* Zr$_{2}$IrCo in P4/mmm, No. 123: PET-OMat-S (machine-learned potential) softest optical mode frequency at q = 0 (negative if unstable) 89.75 cm⁻¹
* pyrite-type SnO$_{2}$ in Pa-3, No. 205: TPSS calculated band gap E$_{g}$ 1.04 eV [experiment: SnO2 (phase not stated): band gap 3.5 eV (approximate value, undoped n-type)]